DFT (r2SCAN) gives the (110) surface of L12 Mg3In (space group Pm-3m) (ending in half a plane of MgIn over 2 Mg) an outward shift δz of outer Mg atoms with respect to mid-slab of -0.11 angstrom and an outward shift δz of outer In atoms with respect to mid-slab of -0.19 angstrom.